Calculated properties

Q: What does DFT (r2SCAN) give for Al at the fcc Ir Σ5 (310)[001] symmetric tilt GB (substituting for Ir 1.8 Å from the boundary plane, one solute atom per 0.94 nm²) (remark: this method missed its lab check)?
A: The segregation energy from a substitutional site in bulk Ir (negative if bound) is -0.18 eV.

Q: What does DFT (r2SCAN) give for Th at the Ir(111)/Ti(0001) coincidence interface (one solute atom per 1.02 nm², matched at 16:13 surface cells, rotated by 13.9°, Ti strained by 2.7% and 2.7%) (remark: not checked against measurements; an idealized interface, with no sites tried inside the Ti; the interface's composition is only metastable; a lower structure may exist)?
A: The segregation energy from a substitutional site in bulk Ir (negative if bound) (most stable site) is -0.90 eV.

Q: What does DFT (PBEsol) give for thorium at the coincidence interface of iridium (111) with silicon-terminated 3C-SiC(111) (one solute atom per 0.77 nm², matched at 4:3 surface cells, rotated by 30°, SiC strained by 1.9% and 1.9%) (remark: not checked against measurements; an idealized interface, with no sites tried inside the SiC)?
A: The segregation energy from a substitutional site in bulk Ir (negative if bound) (most stable site) is -1.80 eV.

Q: What does DFT (r2SCAN) give for O at the Ir(111)/TiN(111) coincidence interface with Ti-terminated TiN (most stable interstitial site, one solute atom per 1.02 nm², matched at 16:13 surface cells, rotated by 13.9°, TiN strained by 0.8% and 0.8%) (remark: not checked against measurements; an idealized interface, with no sites tried inside the TiN)?
A: The segregation energy from a substitutional site in bulk Ir (negative if bound) is -3.21 eV.

Task: estimate the DFT (r2SCAN) result for Cu at the coincidence interface of Ir(111) with O-terminated α-quartz SiO2(0001) (most stable interstitial site, one solute atom per 0.83 nm², matched at 13:4 surface cells, rotated by 13.9°, SiO2 strained by -0.4% and -0.4%) (remark: not checked against measurements; an idealized interface, with no sites tried inside the SiO2; the partner has distorted).
Answer: segregation energy from a substitutional site in bulk Ir (negative if bound) -0.78 eV

Task: estimate the DFT (r2SCAN) result for Cu at the coincidence interface of Ir(111) with Ta-terminated WC-type TaN(0001) (one solute atom per 1.02 nm², matched at 16:13 surface cells, rotated by 13.9°, TaN strained by 2.7% and 2.7%) (remark: not checked against measurements; an idealized interface, with no sites tried inside the TaN).
Answer: segregation energy from a substitutional site in bulk Ir (negative if bound) (most stable site) -0.28 eV

Task: estimate the r²SCAN+rVV10 result for Th impurity at the coincidence-matched Ir(111)/bilayer-graphene heterointerface (substituting on the most compressed Ir site, one solute atom per 0.83 nm², matched at 13:16 surface cells, rotated by 13.9°, graphene strained by -0.5% and -0.5%) (remark: not checked against measurements; an idealized interface, with no sites tried inside the graphene).
Answer: segregation energy from a substitutional site in bulk Ir (negative if bound) -0.98 eV

Task: estimate the DFT (r2SCAN) result for O at the Ir/β-Si₃N₄ coincidence phase boundary, (111) plane of Ir against (0001) plane of β-Si₃N₄ (substituting for Ir on the interface plane, one solute atom per 1.60 nm², matched at 25:3 surface cells, rotated by 30°, Si3N4 strained by 3.2% and 3.2%) (remark: not checked against measurements; an idealized interface, with no sites tried inside the Si3N4; the solute relaxes over 1 Å off that site).
Answer: segregation energy from a substitutional site in bulk Ir (negative if bound) -3.21 eV

Q: What does DFT (r2SCAN) give for Cl-segregated Ir(111)/wz-AlN(000-1) coincidence interface, N-terminated (substituting on the most open Ir site, one solute atom per 0.77 nm², matched at 4:3 surface cells, rotated by 30°, AlN strained by 1% and 1%) (remark: not checked against measurements; an idealized interface, with no sites tried inside the AlN)?
A: The segregation energy from a substitutional site in bulk Ir (negative if bound) is -2.82 eV.

Task: estimate the DFT (r2SCAN) result for P at the coincidence interface of Ir(111) with bcc Ta(110) (one solute atom per 0.77 nm², matched at 6:5 surface cells, rotated by 19.5°, Ta strained by 0.8% and -1.3%) (remark: not checked against measurements; an idealized interface, with no sites tried inside the Ta).
Answer: segregation energy from a substitutional site in bulk Ir (negative if bound) (most stable site) -1.35 eV